First-principles data

aqueous cleavage of the Si-O bond of SiH-O at a corner of the cage Si4O6, whose other corners bear H (a cluster model of hydrogen silsesquioxane) by H3PO4, extra explicit waters: 3, etchant: 1 M, mechanism: associative
functional: PBE0-D3(BJ)/SMD//B3LYP-D4
remark: this method missed its lab check; the change with temperature is unreliable
log10 of the Eyring rate per bond in s⁻¹ (80 °C, 1 mol/L of etchant): 5.6
log10 of the Eyring rate per bond in s⁻¹ (160 °C, 1 mol/L of etchant): 5.0

removal of one neutral oxygen atom from WO2(OH)2⁺ in vacuum to leave WO(OH)2⁺
functional: ωB97M-V//ωB97X-D3(BJ)
remark: not checked against measurements
dissociation energy at 0 K: 4.10 eV

splitting of CH2CHN(CH2)CH2* into CH2CHNCH2* and CH2* on the NiSi2(111) surface with silicon as the outermost layer
functional: optB88-vdW//rev-vdW-DF2
remark: the same calculation in rev-vdW-DF2 missed its lab check
activation barrier from the adsorbed reactant: 1.36 eV

hydroxylated monoclinic ZrO2(-111), with 4.5 bridging OH per nm², reaction O-H* + ZrCp(NMe2)3 → O-Zr(NMe2)3* + CpH (first ligand exchange), 1.33 nm² cell
functional: rev-vdW-DF2//r2SCAN+rVV10
remark: not checked against measurements
reaction energy (from the separated reactants to the separated products): -1.95 eV
reaction energy (from the separated reactants to the adsorbed products, before desorption): -2.51 eV
desorption energy of the gaseous product: 0.56 eV

InGaZnO4 with an amorphous structure, O atom (bonded to 1 In, 1 Ga and 1 Zn; 2.54 Å from the defect) at an O vacancy (charge 0; the missing O was bonded to 1 Ga and 2 Zn; nearest metals Zn at 1.6 Å, Ga at 1.7 Å, Zn at 1.8 Å, Zn at 2.7 Å and Zn at 3.3 Å)
functional: r2SCAN
remark: not checked against measurements; a learned potential made the glass; with the core hole its sign may differ
initial-state O 1s binding-energy shift (relative to its element's mean in the defect-free film): -0.05 eV
initial-state O 1s binding-energy shift (relative to the same atom without the defect): 0.19 eV

CH3 adsorbed on the Si-terminated TiSi(210) surface (b < c < a)
functional: RPBE//rev-vdW-DF2
remark: the same calculation in rev-vdW-DF2 missed its lab check
adsorption energy (negative if bound): -1.43 eV
formation energy (against CH4(g) and H2(g)): 0.94 eV

H interstitial near the nitrided SiO2/4H-SiC interface on the polar faces, in amorphous SiO2, 1.2 Å from interface 2 (nitrided SiO2 on C-face 4H-SiC(000-1)), bonded to 1 N for q = +1 and 1 C for q = -1
functional: HSE06
remark: one site in one model
net spin moment (charge state +1): 0.00 μB
length of the H atom's shortest bond, to N (charge state +1): 1.029 Å
intrinsic atomic orbital (IAO) charge of the H atom (charge state +1): 0.34 e

first transition state in the aqueous cleavage of the Ge-Si bond of Ge(SiH3)(OH)2-SiH3 (a cluster model of SiGe) by HF2⁻ with NH4⁺, 3 further explicit waters, etchant at 1 mol/L, its parts already together, associative path; at this point: Ge-F forms
functional: B3LYP-D4/C-PCM
Ge-Si distance (bond to the leaving group): 2.405 Å
magnitude of the imaginary frequency: 51 cm-1
Ge-F distance (forming bond): 2.773 Å
angle between the forming bond and the bond to the leaving group: 89 degrees

low quartz (silica), palladium incorporated on the silicon sublattice (Pd_Si), N↑ − N↓ equivalent to 2 μB at q = 0 and 1 μB at q = -1, higher-lying local minimum at q = 0
functional: r2SCAN
remark: a lower state was found
mass-weighted displacement ΔQ between the charge states (0/-1): 4.31 amu^½ Å
largest displacement of an atom between the charge states (0/-1): 0.34 Å

Rh(100) + 20.9 O/nm² (adsorbed on the bare surface), surface area of 1.15 nm² per cell
functional: RPBE//r2SCAN+rVV10
remark: a rebuilt layer, which a real surface needn't reach; its electronic state is in doubt; r2SCAN+rVV10 missed its lab check on level shifts; r2SCAN+rVV10's magnetism here may be an artefact; this coverage is unstable against its neighbours, or a lower structure was missed
work function: 6.34 eV
change in work function from the unmodified surface: 1.42 eV

tantalum nitride (P-6m2), WC-type structure, in hydrostatic tension
functional: PBEsol
remark: past the first instability in r2SCAN
hydrostatic tensile stress (at 12% mean linear strain): 58.0 GPa
hydrostatic tensile stress (at 14% mean linear strain): 59.3 GPa
hydrostatic tensile stress (at 16% mean linear strain): 59.5 GPa
hydrostatic tensile stress (at 18% mean linear strain): 58.8 GPa
hydrostatic tensile stress (at 20% mean linear strain): 57.5 GPa

low-k organosilicate glass (SiCOH) with a 2:3 CH3:Si ratio (Si27C18O45H54 supercell), one CH4 molecule, bottleneck of one cell, centre to nearest atom in the undisturbed glass: 1.77 Å, closest contact: H–H 2.15 Å, transition state
functional: r2SCAN+rVV10
remark: the glass is a bond-switching model; the gas only turns or shifts at the saddle; one of the path's saddles is unconfirmed, so the barrier may be too low; a lower path may be missing; the top is approximate, as no saddle converged
harmonic wavenumber of the guest with the glass held still (highest mode): 3160 cm-1
harmonic wavenumber of the guest with the glass held still (2nd highest mode): 3140 cm-1
harmonic wavenumber of the guest with the glass held still (3rd highest mode): 3130 cm-1
harmonic wavenumber of the guest with the glass held still (4th highest mode): 3020 cm-1
harmonic wavenumber of the guest with the glass held still (5th highest mode): 1550 cm-1
harmonic wavenumber of the guest with the glass held still (6th highest mode): 1550 cm-1